Computed values

Q: What does MS0 give for nickel aluminum germanide (Ni<sub>7</sub>AlGe<sub>2</sub>) [I4/mmm, no. 139] (-0.75% (001) biaxial strain)?
A: The density of states within about 0.2 eV of the Fermi level is 0.609 states/eV per atom.

Q: What does r2SCAN+rVV10 give for the Co-Pt-Pd compound Co<sub>6</sub>PtPd [P4/mmm, no. 123]?
A: The density of states within about 0.2 eV of the Fermi level is 0.761 states/eV per atom, the spin polarisation near the Fermi level is -66.53 % and the largest spin moment on one atom is 2.015 μB.

Q: What does r2SCAN meta-GGA give for strontium gallium germanide (SrGa<sub>4</sub>Ge<sub>3</sub>) [P4/mmm, no. 123]?
A: The density of states within about 0.2 eV of the Fermi level is 0.441 states/eV per atom.

Q: What does DFT-LDA give for the Fe-Co-Ni compound Fe<sub>5</sub>CoNi [Cm, no. 8]?
A: The density of states within about 0.2 eV of the Fermi level is 1.050 states/eV per atom, the spin polarisation near the Fermi level is -46.64 % and the largest spin moment on one atom is 2.559 μB.

Task: estimate the AM05+SOC result for MnSi2 [Fm-3m].
Answer: density of states within about 0.2 eV of the Fermi level 0.790 states/eV per atom, largest spin moment on one atom 1.505 μB and largest orbital moment on one atom, in size 0.034 μB

Q: What does r2SCAN meta-GGA give for GaAl<sub>3</sub>AsSb<sub>3</sub> [P3m1, no. 156] (+1% (10-10) biaxial strain) (remark: doubtful: the k-mesh, or the interpolation on it, may be too coarse)?
A: The density of states within about 0.2 eV of the Fermi level is 0.021 states/eV per atom.

Task: estimate the vdW-DF2 result for Ga<sub>4</sub>NAsSb<sub>2</sub> [P3m1, no. 156].
Answer: density of states within about 0.2 eV of the Fermi level 0.205 states/eV per atom

Task: estimate the DFT-LDA result for ZrTaSTe3 [P3m1] (+3% biaxial strain in the (0001) plane).
Answer: density of states within about 0.2 eV of the Fermi level 0.710 states/eV per atom

Q: What does DFT-LDA give for hafnium zirconium vanadium telluride (HfZrVTe<sub>6</sub>) [R3, no. 146]?
A: The density of states within about 0.2 eV of the Fermi level is 0.545 states/eV per atom, the spin polarisation near the Fermi level is 57.74 % and the largest spin moment on one atom is 1.372 μB.

Q: What does DFT (PBEsol) give for ZrTi2C3 [Immm] (+3.6% shear strain between [100] and [001])?
A: The density of states within about 0.2 eV of the Fermi level is 0.153 states/eV per atom, the energy relative to the unstrained cell is 8.924 meV/atom and the shear stress is 7.295 GPa.

Task: estimate the HSEsol+SOC result for lanthanum indium oxide (La<sub>2</sub>InO<sub>2</sub>) [I4/mmm, no. 139].
Answer: density of states within about 0.2 eV of the Fermi level 0.560 states/eV per atom

Task: estimate the WC+SOC result for L12 TiPd<sub>3</sub>.
Answer: density of states within about 0.2 eV of the Fermi level 0.615 states/eV per atom and mean Fermi velocity 1.954 10⁵ m/s

Task: estimate the DFT (PBEsol) result for molybdenum diarsenide [C2/m, no. 12] (+1.2% (001) biaxial strain).
Answer: density of states within about 0.2 eV of the Fermi level 0.379 states/eV per atom, energy relative to the unstrained cell 4.310 meV/atom and mean in-plane stress, positive in tension 3.409 GPa

Q: What does MS1 give for the Mg-La-Pt-Pd compound Mg<sub>3</sub>La<sub>3</sub>Pt<sub>2</sub>Pd [P-62m, no. 189] (+0.5% (0001) biaxial strain)?
A: The density of states within about 0.2 eV of the Fermi level is 0.710 states/eV per atom, the energy relative to the unstrained cell is 0.296 meV/atom and the mean in-plane stress, positive in tension is 0.388 GPa.

Task: estimate the DFT-LDA result for the Ir-Ni-Ag compound Ir<sub>2</sub>NiAg<sub>3</sub> [C2/m, no. 12].
Answer: density of states within about 0.2 eV of the Fermi level 1.266 states/eV per atom

Q: What does r2SCAN-L give for the Ta-Ru-Pt compound Ta<sub>2</sub>RuPt [Cmmm, no. 65] (under uniaxial strain of +1.6% in the [001] direction, other dimensions fixed)?
A: The density of states within about 0.2 eV of the Fermi level is 0.550 states/eV per atom.

Task: estimate the r2SCAN+D3(BJ) result for calcium zinc germanide (CaZnGe) [P6<sub>3</sub>/mmc, no. 194].
Answer: density of states within about 0.2 eV of the Fermi level 0.185 states/eV per atom

Q: What does HSE06 hybrid DFT give for Cu7Cd [Fm-3m]?
A: The density of states within about 0.2 eV of the Fermi level is 0.247 states/eV per atom.

Task: estimate the rSCAN result for the Cr-Mn-Pt compound CrMn<sub>2</sub>Pt [Fm-3m, no. 225] (with the lattice vectors of CrMn<sub>2</sub>Co) (remark: doubtful).
Answer: density of states within about 0.2 eV of the Fermi level 0.627 states/eV per atom, mean Fermi velocity 3.484 10⁵ m/s, spin polarisation near the Fermi level 28.60 % and largest spin moment on one atom 3.753 μB

Task: estimate the mBEEF result for the Ni-Al-Zn-Ga compound Ni<sub>3</sub>AlZn<sub>2</sub>Ga [C2/m, no. 12] (-2.4% (010) biaxial strain).
Answer: density of states within about 0.2 eV of the Fermi level 0.457 states/eV per atom

Q: What does HISS give for BaSrIrZn6 intermetallic [P3m1, #156]?
A: The density of states within about 0.2 eV of the Fermi level is 0.414 states/eV per atom.

Q: What does rev-vdW-DF2 give for the Pd-Co-In compound Pd<sub>2</sub>Co<sub>3</sub>In<sub>3</sub> [P-62m, no. 189] (with the lattice vectors of Pd<sub>2</sub>Au<sub>3</sub>In<sub>3</sub>) (remark: doubtful)?
A: The density of states within about 0.2 eV of the Fermi level is 1.094 states/eV per atom.

Q: What does r2SCAN meta-GGA give for SbAlB<sub>2</sub>P<sub>4</sub> [P3m1, no. 156] (with the lattice vectors of GaAlB<sub>2</sub>P<sub>4</sub>)?
A: The density of states within about 0.2 eV of the Fermi level is 0.436 states/eV per atom.

Task: estimate the BLYP result for B2 HfRu [Pm-3m] (-1.5% uniaxial strain along [111]).
Answer: density of states within about 0.2 eV of the Fermi level 0.276 states/eV per atom, mean Fermi velocity 6.099 10⁵ m/s, energy relative to the unstrained cell 2.366 meV/atom and uniaxial stress, positive in tension -2.800 GPa

Task: estimate the r2SCAN+SOC result for the Sr-Pt-Zn-Ga compound Sr<sub>2</sub>PtZn<sub>3</sub>Ga<sub>4</sub> [P-4m2, no. 115].
Answer: density of states within about 0.2 eV of the Fermi level 0.405 states/eV per atom

Q: What does DFT-LDA give for the Hf-Pd-Co compound HfPdCo [I4mm, no. 107]?
A: The density of states within about 0.2 eV of the Fermi level is 1.285 states/eV per atom, the mean Fermi velocity is 1.761 10⁵ m/s, the spin polarisation near the Fermi level is -41.59 % and the largest spin moment on one atom is 0.912 μB.

Task: estimate the rev-vdW-DF2+SOC result for the Co-Au compound CoAu<sub>5</sub> [P4/mmm, no. 123].
Answer: density of states within about 0.2 eV of the Fermi level 0.713 states/eV per atom, largest spin moment on one atom 1.716 μB and largest orbital moment on one atom, in size 0.061 μB

Q: What does DFT (PBEsol) give for In2Ga2N3As [R3m]?
A: The density of states within about 0.2 eV of the Fermi level is 0.094 states/eV per atom.

Task: estimate the rev-vdW-DF2 result for Au<sub>2</sub>Ga<sub>2</sub>S<sub>3</sub>Se [R3m, no. 160] (with the lattice vectors of In<sub>2</sub>Ga<sub>2</sub>S<sub>3</sub>Se).
Answer: density of states within about 0.2 eV of the Fermi level 0.292 states/eV per atom

Task: estimate the r2SCAN meta-GGA result for the Nb-Ir compound NbIr [P4/mmm, no. 123] (uniaxial strain ∥ [001]: +2%).
Answer: density of states within about 0.2 eV of the Fermi level 0.828 states/eV per atom, mean Fermi velocity 6.297 10⁵ m/s and uniaxial stress, positive in tension 6.454 GPa

Q: What does r2SCAN+rVV10 give for francium platinum fluoride (Fr<sub>2</sub>PtF<sub>5</sub>) [P4/mmm, no. 123]?
A: The density of states within about 0.2 eV of the Fermi level is 0.062 states/eV per atom.

Q: What does BEEF-vdW give for Lu<sub>2</sub>NO [R-3m, no. 166]?
A: The density of states within about 0.2 eV of the Fermi level is 0.226 states/eV per atom and the mean Fermi velocity is 8.383 10⁵ m/s.